First-principles data

r2SCAN+rVV10 run on HfCp2Me2 adsorbed on hydroxylated anatase TiO2(001), with 4.7 terminal OH per nm², undissociated, 0.78 molecules/nm² (remark: the real surface's reconstruction is left out) finished: d_min(H_ads···Ti_surf), nonbonded = 3.02 Å, largest change in d(Hf–C) from the free to the adsorbed molecule = 0.022 Å